amorphous 71.8HfO2–28.2Ta2O5 (mol%); r²SCAN with HSE06's shift (remark: a learned potential made the glass); theoretical Tauc band gap 5.02 eV; optical constant n at 633 nm 2.065
amorphous Hf67W33 oxide; r²SCAN with HSE06's shift (remark: a learned potential made the glass); theoretical Tauc band gap 4.09 eV; optical constant n at 633 nm 2.031
amorphous As22Se78; r²SCAN with HSE06's shift (remark: a learned potential made the glass; this method failed a lab check: Tauc gap, between like materials); theoretical Tauc band gap 1.56 eV
amorphous Ge35Te65; r²SCAN with HSE06's shift (remark: a learned potential made the glass; this method failed a lab check: Tauc gap, between like materials); theoretical Tauc band gap 0.382 eV
amorphous Si0.76Y0.17Al0.07O0.545N0.89; r²SCAN with HSE06's shift (remark: a learned potential made the glass); theoretical Tauc band gap 4.69 eV; optical constant n at 633 nm 1.954
amorphous 50Al2O3–50B2O3 (mol%); r²SCAN with HSE06's shift (remark: a learned potential made the glass); theoretical Tauc band gap 6.91 eV; optical constant n at 633 nm 1.582
amorphous Si0.89Al0.11O0.759N0.79; r²SCAN with HSE06's shift (remark: a learned potential made the glass); theoretical Tauc band gap 5.21 eV; optical constant n at 633 nm 1.804
amorphous Si0.91Zr0.09O1.797N0.135; r²SCAN with HSE06's shift (remark: a learned potential made the glass); theoretical Tauc band gap 5.89 eV; optical constant n at 633 nm 1.550
amorphous 17Ta2O5–29.2ZrO2–26.9HfO2–26.9SiO2 (mol%); r²SCAN with HSE06's shift (remark: a learned potential made the glass); theoretical Tauc band gap 4.94 eV; optical constant n at 633 nm 1.969
amorphous Sb20In18Te62; r²SCAN with HSE06's shift (remark: a learned potential made the glass; this method failed a lab check: Tauc gap, between like materials); theoretical Tauc band gap 0.828 eV
amorphous Al0.74Si0.18B0.08O0.897N0.462; r²SCAN with HSE06's shift (remark: a learned potential made the glass); theoretical Tauc band gap 4.93 eV; optical constant n at 633 nm 1.780
amorphous 62.6Al2O3–29.3SiO2–8.1ZrO2 (mol%); r²SCAN with HSE06's shift (remark: a learned potential made the glass); theoretical Tauc band gap 5.57 eV; optical constant n at 633 nm 1.691
amorphous 24.2Y2O3–38.5HfO2–37.3ZrO2 (mol%); r²SCAN with HSE06's shift (remark: a learned potential made the glass); theoretical Tauc band gap 5.39 eV; optical constant n at 633 nm 2.083
amorphous Ge29S64Te7; r²SCAN with HSE06's shift (remark: a learned potential made the glass; this method failed a lab check: Tauc gap, between like materials); theoretical Tauc band gap 2.29 eV
amorphous As41Se59; r²SCAN with HSE06's shift (remark: a learned potential made the glass; this method failed a lab check: Tauc gap, between like materials); theoretical Tauc band gap 1.54 eV
amorphous Nb68La32 oxide; r²SCAN with HSE06's shift (remark: a learned potential made the glass); theoretical Tauc band gap 4.43 eV; optical constant n at 633 nm 2.094
amorphous Ge27Sb13Se40S20; r²SCAN with HSE06's shift (remark: a learned potential made the glass; this method failed a lab check: Tauc gap, between like materials); theoretical Tauc band gap 1.58 eV
amorphous Si0.71Ca0.29O0.511N0.799; r²SCAN with HSE06's shift (remark: a learned potential made the glass); theoretical Tauc band gap 4.90 eV; optical constant n at 633 nm 1.879
amorphous 78.8HfO2–21.2Ga2O3 (mol%); r²SCAN with HSE06's shift (remark: a learned potential made the glass); theoretical Tauc band gap 5.24 eV; optical constant n at 633 nm 2.023
amorphous 72.6SiO2–27.4Al2O3 (mol%); r²SCAN with HSE06's shift (remark: a learned potential made the glass); theoretical Tauc band gap 6.53 eV; optical constant n at 633 nm 1.534
amorphous 57.5Ta2O5–42.5HfO2 (mol%); r²SCAN with HSE06's shift (remark: a learned potential made the glass); theoretical Tauc band gap 4.65 eV; optical constant n at 633 nm 2.118
amorphous Ta64La36 oxide; r²SCAN with HSE06's shift (remark: a learned potential made the glass); theoretical Tauc band gap 4.98 eV; optical constant n at 633 nm 2.059
amorphous 49.3Ta2O5–41.8HfO2–9ZrO2 (mol%); r²SCAN with HSE06's shift (remark: a learned potential made the glass); theoretical Tauc band gap 4.74 eV; optical constant n at 633 nm 2.112
amorphous 31.5In2O3–37.8SnO2–22.4WO3–8.4Ga2O3 (mol%); r²SCAN with HSE06's shift (remark: a learned potential made the glass); theoretical Tauc band gap 3.10 eV; optical constant n at 633 nm 2.052